Computed values

crystal & case & method & remark & surface formation energy (mean of both faces, relative to the equally strained crystal) [J m⁻²] & energy above the unstrained bulk P21/c phase [meV per cation] & parent-crystal energy at the film's strain, referenced to the bulk monoclinic P21/c phase at zero strain [meV per cation] & absolute value of the vacuum-level discontinuity across the film [eV] \\
\hline
unsupported (011) nanosheet comprising 8 cationic layers of m-HfO2 (P21/c) & +3% equibiaxial strain, adsorbate-free & PBEsol on r2SCAN+rVV10 geometries & not checked against measurements & 1.50 & 520.1 & 56.3 & 0.00 \\